Computed values

r2SCAN+rVV10 run on shorted capacitor of wurtzite Al0.67Sc0.33N (0001) on Mo(110) and under Al(111), 8 cation planes thick, ordered alloy with zigzag chains of the rarer cation, bcc Mo and fcc Al strained to fit the film, abrupt single-domain model, polarized away from the top interface (remark: the same calculation in HSE06 missed its lab check; an electrode reconstructed) finished: electron barrier (interface that the polarization points away from) = 1.01 eV, electron barrier (interface that the polarization points toward) = 1.46 eV, hole barrier (interface that the polarization points away from) = 2.40 eV, hole barrier (interface that the polarization points toward) = 1.95 eV
DFT-r2SCAN run on a-InGaZnO4 at a low density of 5.53 g/cm³, O atom (bonded to 2 In, 1 Ga and 1 Zn; 3.79 Å from the defect) at interstitial H (charge +1; as a hydroxyl; nearest metals In at 2.5 Å, In at 2.6 Å, Ga at 2.9 Å, In at 3.2 Å and In at 3.5 Å) (remark: not checked against measurements; a learned potential made the glass; without the cell's charged background, about 0.2 eV higher per unit of positive charge; with the core hole its sign may differ) finished: initial-state O 1s binding-energy shift (relative to its element's mean in the defect-free film) = 0.54 eV, initial-state O 1s binding-energy shift (relative to the same atom without the defect) = 0.24 eV
RPBE//rev-vdW-DF2 run on the reaction N2O* → N2* + O* on Ru(0001) precovered with 2.9 CH2CHCH2 per nm², 1.02 nm² cell (remark: the clean surface's value is doubtful) finished: energy of the transition state less that on the clean surface, both relative to the gas = 0.03 eV
LAK on r2SCAN geometries run on a-InGaO (In:Ga = 2:1), In atom (bonded to 5 O at 2.04 to 2.18 Å), defect-free quenched configuration #7 (remark: such values missed their lab check, which had only other elements; a learned potential made the glass; the sign means little, as η is near 1) finished: quadrupole coupling C_Q of ¹¹⁵In = 169 MHz